DFT results

baddeleyite (ZrO2), nearest-neighbor Mg_Zr–C_O pair, minimum-energy configuration at every charge state | r2SCAN meta-GGA (remark: its two charges lie on unlike sites or axes; not checked against measurements) | (+2/+4) defect level above the top of the valence band: 1.77 eV | pressure coefficient of the energy separation from the VBM up to the (+4/+2) level: -32 meV/GPa | d[EC − ε(+4/+2)]/dP: 32 meV/GPa